transgranular (lattice) diffusion of P in fcc Rh by RPBE (remark: the same calculation in r2SCAN missed its lab check) -> energy of P in the substitutional position above its ground-state configuration there 0.00 eV, relative energy of the substitutional P–vacancy pair on Rh sites, referenced to the most stable P state there 1.25 eV, E(P interstitial or interstitialcy) − E(most stable P state there) 0.80 eV